DFT results

Q: What does r2SCAN meta-GGA give for AcB₂O₆Y (space group C2/c)?
A: The mean Bader basin volume (Y) is 12.2 Å³, the mean Bader basin volume (Ac) is 21.0 Å³, the mean Bader basin volume (B) is 1.6 Å³ and the mean Bader basin volume (O) is 14.8 Å³.

Task: estimate the r2SCAN meta-GGA result for AlCuTa (space group Amm2).
Answer: electrons per atom (filled shells, Ta 5d) 4.2, band centre from the Fermi level (filled shells, Ta 5d) -1.77 eV, electrons per atom (filled shells, Cu 3d) 9.7, band centre from the Fermi level (filled shells, Cu 3d) -3.51 eV, electrons per atom (filled shells, Al 3p) 2.5 and band centre from the Fermi level (filled shells, Al 3p) -3.67 eV

Q: What does r2SCAN meta-GGA give for BiHfPZr (space group P3̄m1)?
A: The resistivity times mean free path along worst axis is 52.2 ×10⁻¹⁶ Ω m².

Q: What does HSE06 hybrid DFT give for BMnO₃ (space group P2₁/m)?
A: The sizes of the largest moments within atomic spheres (Mn) is 3.33 μB.

Task: estimate the r2SCAN meta-GGA result for AuN₃Zr₄ (space group P6₃/mmc).
Answer: unscreened plasma energy of free electrons 3.69 eV, least unscreened plasma energy over polarisations 2.56 eV, lowest plasmon 14.79 eV, plasmonic quality −ε1/ε2 at 633 nm 0.49, sunlight absorbed by an opaque piece 34 % and daylight through a 10 nm film 29 %

Task: estimate the r²SCAN+rVV10 result for Ag₃Se₂Te (space group P2₁/m).
Answer: mean interband ε2 from 800 to 2500 nm 16

Q: What does r2SCAN meta-GGA give for BCo₃MnY (space group P6/mmm)?
A: The calculated band gap is 0.00 eV.

Task: estimate the r2SCAN meta-GGA result for La3Ag4Zn2 (space group C2/m).
Answer: electrons per atom (filled shells, La 5d) 2.5, band centre from the Fermi level (filled shells, La 5d) -1.93 eV, electrons per atom (filled shells, La 4f) 0.2, band centre from the Fermi level (filled shells, La 4f) -1.53 eV, electrons per atom (filled shells, Ag 4d) 9.8 and band centre from the Fermi level (filled shells, Ag 4d) -5.12 eV